Computed values

formula; system; functional; remark; oxygen-17 quadrupolar coupling C_Q [MHz]
low-density non-crystalline InGaZnO4 (mass density 4.75 g/cm³); "O atom (bonded to 3 In and 1 Zn; 3.02 Å from the defect) at an O vacancy holding one H (charge +1; as H on metal; the missing O was bonded to 1 In, 1 Ga and 1 Zn; nearest metals In at 2.0 Å, Zn at 2.0 Å, Ga at 3.4 Å, In at 3.6 Å and Zn at 4.1 Å)"; LAK on r2SCAN geometries; "such values missed their lab check; a learned potential made the glass"; 2.17